Simulation summary

[DFT-HSE06] tetragonal HgPbS2 in No. 115: atomic volume = 30.6 Å^3/atom
[DFT-HSE06] CsO3Cl in R3m: computed VBM–CBM gap = 7.31 eV